DFT results

According to HISS, RuCo5 in Cmmm, orthorhombic (remark: doubtful: the cell isn't fully relaxed) has an average DOS within approximately ±0.2 eV of the Fermi level of 0.322 states/eV per atom, a spin polarization around the Fermi energy of -40.96 % and a largest atomic spin magnetic moment of 2.179 μ_B. At the r²SCAN+rVV10 level, TaMoSSe3 in P-3m1, trigonal (at 8 GPa) shows a volume of 19 A^3/atom.